First-principles data

Within DD-PBE0 on HSE06 geometries, V_O–Zr_Hf in m-HfO2 (S = 1/2 center of charge +1 and roughly C1 symmetry, on the O site coordinated by 3 Hf at 2.08 Å on average) is found to have a net spin on all the Hf atoms of 0.37 electrons, a net spin on all the O atoms of 0.34 electrons and a net spin on all the Zr atoms of 0.29 electrons.

W_Hf–Si_Hf in ordered Hf0.5Zr0.5O2 (Pc, monoclinic) (ferroelectric orthorhombic phase with alternating (001) planes of Hf and Zr, q = -1, S = 3/2, near-C1 symmetry) was studied in PBEsol on HSE06 geometries, where its net spin on all the Hf atoms equals 0.06 electrons, its net spin on all the O atoms equals 0.73 electrons, its net spin on all the Si atoms equals 0.00 electrons, its net spin on all the W atoms equals 1.98 electrons and its net spin on all the Zr atoms equals 0.23 electrons.

Within hybrid DFT (HSE06), P_Si–Hf_Si in β-Si3N4 (P6_3/m, hexagonal) (defect charge 0, electron spin 1/2, point symmetry ~C1) (remark: this charge is never the stable one) is found to have a net spin on all the Hf atoms of 0.38 electrons, a net spin on all the N atoms of 0.30 electrons, a net spin on all the P atoms of 0.02 electrons and a net spin on all the Si atoms of 0.30 electrons.

Zn on Hf's site in HfSiO4 (I41/amd) (charge -1, spin 1/2, about Cs symmetry) was studied in DD-PBE0 on HSE06 geometries (remark: this charge is never the stable one), where its net spin on all the Hf atoms equals -0.01 electrons, its net spin on all the O atoms equals 1.03 electrons, its net spin on all the Si atoms equals -0.01 electrons and its net spin on all the Zn atoms equals 0.00 electrons.